First-principles data

TiAlN2 (space group I41/amd, #141), In_{Ti} defect, alloy with an ordered atomic arrangement / r²SCAN / Bader charge of In 1.74 e / magnetic moment of In 0 μB / relaxation volume 7.1 Å³ / shortest In-N distance 2.15 Å
TaC (space group Fm-3m, #225), In_{Ta} defect / r²SCAN / Bader charge of In 1.52 e / magnetic moment of In 0 μB / relaxation volume 4.3 Å³ / shortest In-C distance 2.30 Å
bare InP(110), In atom (in C2H6In; bonded to 2 C, and to 2 P of the surface) of the adsorbed product of the step InMe3 → InMe2* + Me*, coverage 0.68 per nm² / r2SCAN on r2SCAN+rVV10 geometries (remark: the product may have lower forms) / Bader charge of In (ground state) 1.14 e / Bader charge of In (with the core hole, counting its charge) 1.36 e / adsorbate's gain of Bader electrons with the core hole (which overstates the charge transfer) 0.50
α-quartz SiO2(0001) surface at a geminal hydroxyl coverage of 9.7 nm⁻², In atom (bonded to 3 Cl, and to O of the surface) of intact adsorbed InCl3, surface coverage 0.70 nm⁻² / r2SCAN on r2SCAN+rVV10 geometries / Bader charge of In (ground state) 1.68 e / Bader charge of In (with the core hole, counting its charge) 2.08 e / adsorbate's gain of Bader electrons with the core hole (which overstates the charge transfer) 0.12
Nb2N (space group P-31m, #162), migration of the indium interstitial / r²SCAN / Bader charge of In (at the transition state) -0.38 e / magnetic moment of In (at the transition state) 0 μB / relaxation volume (at the transition state) 21.4 Å³ / shortest In-Nb distance (at the transition state) 2.39 Å / shortest In-N distance (at the transition state) 2.76 Å
bare amorphous Al2O3, In atom (bonded to 2 C, and to O of the surface) of intact adsorbed InMe3, coverage 0.90 per nm² / r2SCAN on r2SCAN+rVV10 geometries (remark: one small patch, and a learned potential made the glass; partly dissociated, with a bond stretched by over 18%; at best metastable, as a reacted form is lower) / Bader charge of In (ground state) 1.32 e / Bader charge of In (with the core hole, counting its charge) 1.71 e / adsorbate's gain of Bader electrons with the core hole (which overstates the charge transfer) 0.15
NiSi2 (space group Fm-3m, #225), added In atom, on a Si site, having kicked out the Si atom / r²SCAN / Bader charge of In 0.59 e / magnetic moment of In 0 μB / relaxation volume 27.9 Å³ / shortest In-Ni distance 2.52 Å / shortest In-Si distance 2.73 Å